{"formula": "ordered Sn0.5Si0.5C", "sg": "No. 115", "case": "(110) biaxial strain, ε = -3%", "xc": "MACE-MPA-0 (machine-learned potential)", "lowest optical phonon at the zone centre (negative if imaginary) [cm⁻¹]": 192.0}